Bis(ethylcyclopentadienyl)ruthenium adsorbed on a full inhibitor layer of 1-hexene (bound by BuCHCH2 → C6H11* + ½ H2; 4.4 per nm²), less one molecule per cell, on Ru (0001), bare (1.57 nm² cell) was studied in r²SCAN+rVV10, where its shortest distance from the molecule's H to the surface's Ru equals 2.72 Å, its height of the precursor's Ru above the undisturbed layer's top heavy atom equals 0.7 Å and its net Bader charge of the adsorbed molecule equals -0.02 e.
The reaction [C4H9S]* + AlMe2(OiPr) → Me* + [C4H9S]AlMe(OiPr) (AlMe2(OiPr) = isopropoxodimethylaluminium) at a full inhibitor layer of butanethiol (bound by BuSH → C4H9S* + ½ H2; 6.1 per nm²), less one molecule per cell, on W (110), bare (1.48 nm² cell, gas at 10 Pa) was studied in transition-state theory on r²SCAN+rVV10 (remark: not checked against measurements; from a constrained structure, not a true saddle; the reference layer relaxed to a lower form; with estimated vibrations), where its log10 of the prefactor of the reaction from the adsorbed state in s⁻¹ (250 °C) equals 10.7 and its log10 of the rate constant of the reaction from the adsorbed state in s⁻¹ (250 °C) equals 3.5.
The reaction Ge2H6 → GeH3* + GeH3* on a-HfO<sub>2</sub> slab with 6.7 surface OH per nm² (1.19 nm² cell, gas at 10 Pa) was studied in transition-state theory on optB88-vdW//r²SCAN+rVV10 (remark: r2SCAN+rVV10 missed its lab check on sticking probabilities; a lower path may exist; one patch of a glass that a learned potential made; the product can fall back, so it assumes a further step that takes 1 s; with estimated vibrations), where its log10 of the net rate per site in s⁻¹, ignoring competing reactions (150 °C) equals -13.2, its log10 of the net rate per site in s⁻¹, ignoring competing reactions (250 °C) equals -13.2, its log10 of the net rate per site in s⁻¹, ignoring competing reactions (350 °C) equals -13.2 and its log10 of the net rate per site in s⁻¹, ignoring competing reactions (450 °C) equals -13.2.
The reaction [C2H2N3]* + Ru(tmm)(CO)3 → [C2H2N3]Ru(tmm)(CO)2* + CO (Ru(tmm)(CO)3 = tricarbonyl(trimethylenemethane)ruthenium) at a full inhibitor layer of 1,2,4-triazole (bound by triazole → C2H2N3* + ½ H2; 5.4 per nm²), less one molecule per cell, on Cu (111), bare (1.48 nm² cell, gas at 10 Pa) was studied in transition-state theory on optB88-vdW//r²SCAN+rVV10 (remark: not checked against measurements; with estimated vibrations), where its Arrhenius activation energy of desorption of the gaseous product (250 °C) equals 0.32 eV and its log10 of the rate constant of desorption of the gaseous product in s⁻¹ (250 °C) equals 11.4.
Within transition-state theory on HSE06-D3(BJ)//r²SCAN+rVV10, MoO2Cl2 adsorbed on a full inhibitor layer of phenylphosphonic acid (bound by PhPO3H2 + OH* → PC6H6O3* + H2O; 3.4 per nm²) on a-SiO<sub>2</sub> slab with 4.1 surface OH per nm² (1.45 nm² cell) (remark: not checked against measurements; one patch of a glass that a learned potential made; the slab has a lower form; with estimated vibrations) is found to have a Arrhenius activation energy of molecular desorption (400 °C) of 1.13 eV, a log10 of the rate constant of molecular desorption in s⁻¹ (250 °C) of 7.0, a log10 of the rate constant of molecular desorption in s⁻¹ (400 °C) of 9.5 and a log10 of the rate constant of molecular desorption in s⁻¹ (550 °C) of 11.0.
Within rev-vdW-DF2//r²SCAN+rVV10, the reaction Ru(tmm)(CO)3 → Ru(tmm)(CO)2* + CO* (Ru(tmm)(CO)3 = tricarbonyl(trimethylenemethane)ruthenium) at a full inhibitor layer of octylphosphonic acid (bound by OctPO3H2 → PC8H18O3* + ½ H2; 5.0 per nm²), less one molecule per cell, on TiN(100) (clean surface) (1.78 nm² cell) (remark: not checked against measurements; from a constrained structure, not a true saddle) is found to have a transition-state energy (relative to the separated reactants) of 3.28 eV and a shift of the transition-state energy by the inhibitor (inhibited less uninhibited surface, each at its best site) of 3.58 eV.